First-principles data

An In atom (bonded to 6 O; 2.76 Å from the defect) at interstitial H (charge +1; as a hydroxyl; nearest metals In at 2.8 Å, Ga at 2.9 Å, In at 2.9 Å, In at 3.1 Å and In at 3.1 Å) in amorphous InGaO_x (In/Ga = 3/1) was studied in r²SCAN (remark: not checked against measurements; a learned potential made the glass; includes a lasting rearrangement of the glass; without the cell's charged background, about 0.2 eV higher per unit of positive charge; with the core hole its sign may differ), where its initial-state In 1s binding-energy shift (relative to its element's mean in the defect-free film) equals -0.20 eV and its initial-state In 1s binding-energy shift (relative to the same atom without the defect) equals 0.03 eV.
Within r2SCAN+rVV10, a W atom (in F5W; bonded to 5 F, and to 2 O of the surface) of reacted WF6 (split into F5W (on O and Zr) and F (on Zr)) on clean ($\bar{1}$11) face of ZrO$_2$ in the monoclinic phase (coverage 0.75 per nm²) (remark: other products may be lower) is found to have a shortest bond length W-F of 1.84 Å, a longest bond length W-F of 2.08 Å, a shortest bond length W-O (to the surface) of 1.88 Å, a longest bond length W-O (to the surface) of 1.95 Å and a height above the adsorbate-free surface's top heavy atom of 1.2 Å.
neutral loss of NH$_3$ on electron ionization of gaseous SiCl$_2$(NH$_3$) (products: SiCl$_2$⁺ + NH$_3$ + 2 e⁻) was studied in PBE0-D3(BJ)//ωB97X-D3(BJ) (remark: not checked against measurements), where its thermochemical threshold energy at 0 K equals 10.40 eV.
Within RPBE on rescaled r2SCAN geometries, an unsupported 0.49-nm-thick nanosheet with (100) faces, made of PtAl in P2$_1$3, #198 (4 atomic layers, both faces Al/Pt-terminated and cut 0.92 Å above the next Al/Pt layer, 300 K, current along the less conductive in-plane <100> axis) (remark: not checked against measurements) is found to have a ballistic conductance per width (Fermi level shifted by -0.2 eV) of 4.55 G₀/nm, a ballistic conductance per width (Fermi level shifted by -0.1 eV) of 4.96 G₀/nm, a ballistic conductance per width (Fermi level shifted by +0.1 eV) of 4.16 G₀/nm and a ballistic conductance per width (Fermi level shifted by +0.2 eV) of 4.25 G₀/nm.
Within transition-state theory on r2SCAN+rVV10, dicarbonyl(cyclopentadienyl)(ethyl)ruthenium adsorbed on amorphous Si$_3$N$_4$ with surface densities of 4.3 NH$_2$ and 4.3 NH per nm² (1.16 nm² cell) (remark: not checked against measurements; one patch of a glass that a learned potential made; the slab has a lower form) is found to have a Arrhenius activation energy of molecular desorption (250 °C) of 0.70 eV, a log10 of the prefactor of molecular desorption in s⁻¹ (250 °C) of 17.7, a log10 of the rate constant of molecular desorption in s⁻¹ (150 °C) of 9.3, a log10 of the rate constant of molecular desorption in s⁻¹ (250 °C) of 10.9, a log10 of the rate constant of molecular desorption in s⁻¹ (350 °C) of 12.0 and a log10 of the rate constant of molecular desorption in s⁻¹ (450 °C) of 12.7.
The point defect Mn$_\text{Si}$ in 3C-SiC in F$\bar{4}$3m, #216 (charge +1, 2 unpaired electrons, no free-carrier scattering, 1e20 defects/cm³) was studied in HSE06 (partly with r2SCAN force constants) + T-matrix and Boltzmann transport (remark: the same calculation in r2SCAN missed its lab check on dopants that give free carriers; the defect's scattering is probably a little low; leaves out scattering by the defect's spin or reorientation; may not be converged in the phonon mesh; from a small supercell, whose images affect the defect strongly), where its lattice thermal conductivity at 300 K (free paths limited by boundaries to 20 nm) equals 30.9 W/(m K), its lattice thermal conductivity at 300 K (free paths limited by boundaries to 100 nm) equals 69.5 W/(m K) and its lattice thermal conductivity at 300 K (free paths limited by boundaries to 1000 nm) equals 131 W/(m K).
an isolated pair of neutral Se and Mo atoms (lowest electronic state found, relative to the separate atoms) was studied in scalar-relativistic PBE0 (remark: not checked against measurements), where its interaction energy (2.2 Å apart) equals -3.008 eV.
vacant O site near the boundary between non-crystalline Al$_2$O$_3$ and non-crystalline In$_3$GaZn$_2$O$_8$ (2.2 Å into the amorphous Al2O3 from interface 1, total charge +2, reaction: H in the O vacancy + H on a nearby anion → the vacancy + H2) was studied in r²SCAN (remark: one path at one site in one model; not checked against measurements), where its reverse barrier equals 0.14 eV.
Within B3LYP-D4/C-PCM, the aqueous cleavage of the Si-O bond of Si(OH)3-OH by HF with H3PO4 (3 further explicit waters, etchant at 1 mol/L, its parts already together, associative path) (remark: this method missed its lab check) is found to have a Gibbs energy rise at 25 °C (between the two points that set ωB97M-V's barrier) of 56.8 kJ/mol.
The reaction HCOOH → CHO2* + H* (by C-H scission) on Ru (0001), bare (1.01 nm² cell, gas at 10 Pa) was studied in transition-state theory on optB88-vdW//r2SCAN+rVV10 (remark: r2SCAN+rVV10 missed its lab check on sticking probabilities; a lower path may exist; the saddle may be that of another motion), where its log10 of the rate constant of the reaction from the adsorbed state in s⁻¹ (250 °C) equals 7.9.
The point defect Co$_\text{Si}$ in Si$_2$N$_2$O in Cmc2$_1$, #36 (in its lowest form at each charge) was studied in r²SCAN (remark: not checked against measurements), where its transition level above valence band (0/-1) equals 1.24 eV, its pressure coefficient of the transition level's height above the valence band (0/-1) equals 22 meV/GPa and its pressure coefficient of the transition level's depth below the conduction band (0/-1) equals 45 meV/GPa.
(001)-oriented polar orthorhombic Hf$_{0.5}$Zr$_{0.5}$O$_2$ (space group Pca2_1) between short-circuited titanium-terminated TiN(111) electrodes (8 cation planes thick, ordered alloy, rock-salt TiN strained to fit the film, abrupt single-domain model, polarization counted from cubic fluorite, polarized from bottom to top, with one O vacancy between cation planes 1 and 2 from the bottom, on a site that is fourfold in the bulk, one per 79 Å², neutral cell) was studied in PBEsol on r2SCAN+rVV10 geometries (remark: not checked against measurements; the film became distorted at an interface), where its vacancy formation energy (relative to O2 at 0 K, uncorrected) equals 5.88 eV.
Within PBEsol, an unsupported 0.73-nm-thick nanosheet with (110) faces, made of Co in Fm$\bar{3}$m, #225 (6 atomic layers) is found to have a density of states at the Fermi level of 0.969 states/(eV atom).
Within rev-vdW-DF2//r2SCAN+rVV10, adsorbed PH$_3$ on fluorinated bixbyite-phase Y$_2$O$_3$(111) with a bridging F density of 3.1 nm⁻² (coverage 0.52 per nm², intact) (remark: not checked against measurements) is found to have an adsorption energy (negative if bound) of -0.53 eV.
Within r²SCAN, the point defect C$_\text{O}$ in monoclinic HfO$_2$ (on the O site with 3 Hf neighbours at a mean 2.08 Å, net spin 1 μB at charge +1 and 0 μB at charge 0, in a metastable form at charge 0) (remark: it has rearranged away from the named sites; one charge is never the lowest (negative U); this method missed its lab check) is found to have a transition level above valence band (+1/0) of 2.64 eV and a transition level below conduction band (+1/0) of 1.95 eV.
gaseous MoO2Cl(OtBu) (name: (tert-butoxo)chlorodioxomolybdenum) was studied in ωB97M-V//ωB97X-D3(BJ), where its Mo 4d share of the extra electron's orbital in the relaxed anion equals 61 %, its O 2p share of the extra electron's orbital in the relaxed anion equals 22 %, its Cl 3p share of the extra electron's orbital in the relaxed anion equals 8 %, its share of the extra electron's orbital in the relaxed anion that lies outside the free atoms' occupied shells equals 5 % and its root-mean-square radius of the extra electron's orbital in the relaxed anion equals 1.6 Å.